SnIn$_2$CaO$_6$ [R3], neutral F at an interstitial site, 30 atoms per supercell, pure elements as reference; LDA (remark: doubtful: it includes the strain energy of another functional's geometry); energy of formation -0.36 eV
SrAgCu [I-4m2]; GGA-PBEsol; density of states N(E) averaged over approximately E$_F$ ± 0.4 eV 0.410 states/eV per atom